V4CoC4 (I4/mmm) by r2SCAN meta-GGA → density 6.13 g/cm³, cohesive energy 6.45 eV/atom, states at Fermi level 0.486 per eV per atom